Simulation summary

| Crystal | Space group | Functional | B$_0$ [GPa] |
|---|---|---|---|
| Ca2 Sn1 Te3 | Immm, #71 | PBEsol | 42 |
| Ag3 Hf2 Ti1 Zr6 | Cmmm, #65 | PBEsol | 112 |